Crystal; Symmetry; Method; G-modulus [GPa]; Young's modulus (Y) [GPa]
NaSc2Mg2B6; P-6m2, hexagonal; r2SCAN; 55; 138
AcZr2N3; Immm, orthorhombic; r2SCAN; 97; 247